Simulation summary

crystal & space group & system & theory & remark & result \\
\hline
MgO8Sn3Zn & Cm & neutral V_Sn defect (site 1 of 2), simulation box of 26 atoms & WC & - & total magnetization of the cell 4 Bohr magnetons; maximum site-projected spin moment 0.702 Bohr magnetons \\
Li7O6Ta & R3 & Co_Li defect (site 1 of 3), 1/14 substitution & MS-PBEl & - & total magnetization of the cell 2 Bohr magnetons; maximum site-projected spin moment 1.939 Bohr magnetons \\
O2Zr & Pca2_1 & Y_Zr defect, 1/8 substitution & DFT-r2SCAN & - & total magnetization of the cell 1 Bohr magnetons; maximum site-projected spin moment 0.367 Bohr magnetons \\
AtBi2LuO4 & P4/mmm & Mg_Bi defect, 1/8 substitution & BEEF-vdW & doubtful & total magnetization of the cell 0.003 Bohr magnetons; maximum site-projected spin moment 0.000 Bohr magnetons \\
Ge2MnO7Sr2 melilite & - & S_O defect (site 2 of 3), 1/28 substitution & r2SCAN+rVV10 & - & total magnetization of the cell 20 Bohr magnetons; maximum site-projected spin moment 4.199 Bohr magnetons \\
Al2AsGa2P3 & P1 & neutral Ga_P defect (site 6 of 6), simulation box of 32 atoms & DFT (LDA) & doubtful: the moment doesn't fit the electron count, so bands are partly filled on this k-mesh & total magnetization of the cell 0.938 Bohr magnetons; maximum site-projected spin moment 0.249 Bohr magnetons \\
Ni3O8V2 & Cmce & Sb_Ni defect (site 1 of 2), 1/6 substitution & DFT-r2SCAN & doubtful & total magnetization of the cell 7 Bohr magnetons; maximum site-projected spin moment 1.611 Bohr magnetons \\
Cu2LaO4 & I4_1/a & Hg_Cu defect, 1/8 substitution & DFT-HSE06 & - & total magnetization of the cell 3 Bohr magnetons \\
BaPtSr & F-43m & Cu_Pt defect, 1/8 substitution & GAM & doubtful & total magnetization of the cell 0.184 Bohr magnetons; maximum site-projected spin moment 0.002 Bohr magnetons \\
As2CdCs2Sr & P-4m2 & neutral As_Cd defect, simulation box of 48 atoms & DFT-PBEsol & - & total magnetization of the cell 0.997 Bohr magnetons; maximum site-projected spin moment 0.194 Bohr magnetons \\
AsB6P2Sb3 & P3m1 & neutral V_B defect (next to 3 As and 1 Sb), simulation box of 48 atoms & HISS & doubtful & total magnetization of the cell 0.500 Bohr magnetons; maximum site-projected spin moment 0.040 Bohr magnetons \\
Ge6Si5Sn & P2 & neutral Si_i defect, simulation box of 24 atoms & DFT-r2SCAN & doubtful & total magnetization of the cell 0.327 Bohr magnetons; maximum site-projected spin moment 0.022 Bohr magnetons \\
KNa2O3PS & Cm & neutral V_K defect, simulation box of 32 atoms & DFT-r2SCAN & - & total magnetization of the cell 1 Bohr magnetons; maximum site-projected spin moment 0.144 Bohr magnetons \\
CrCuInS4 & Imma & neutral Cr_i defect, simulation box of 28 atoms & HISS & - & total magnetization of the cell 14 Bohr magnetons; maximum site-projected spin moment 2.945 Bohr magnetons \\
F6Fr2NaTl & Fm-3m & neutral V_Tl defect, simulation box of 40 atoms & DFT-r2SCAN & - & total magnetization of the cell 3 Bohr magnetons \\
BaNiO3 & P6_3mc & Ti_Ba defect, 1/6 substitution & DFT-PBEsol & - & total magnetization of the cell 1.998 Bohr magnetons; maximum site-projected spin moment 0.437 Bohr magnetons \\